compound, space group, functional, remark, net magnetization [μB per atom]
Cu2MgSiTe4, I-42m, DFT (r2SCAN), -, 0.00
3R-copper indium oxide, -, hybrid DFT (HSE06), -, 0.00
GaSiO3, C2/c, DFT (r2SCAN), -, 0.00
Zn4BeS5, "I-4m2, No. 119", r2SCAN+rVV10, -, 0.00
La4Cu3MoO12, "P2_1/m, No. 11", r2SCAN+U, the magnetic order is undecided, 0.00
Rb2SiAs2, "Ibam, No. 72", DFT (r2SCAN), -, 0.00
Cu2GaTe3, "Cc, No. 9", DFT (r2SCAN), -, 0.00
Ba2VO4, "P2_1/c, No. 14", r2SCAN+U, the magnetic order is undecided, 0.14
Sc6O5, "C2/m, No. 12", DFT (r2SCAN), -, 0.00
Ag2CdSiSe3S, "Cm, No. 8", r2SCAN+rVV10, -, 0.00
Hf4TiC5, "R-3m, No. 166", DFT (r2SCAN), -, 0.00
K2Se2O7, "C2/c, No. 15", HSE06+D3, -, 0.00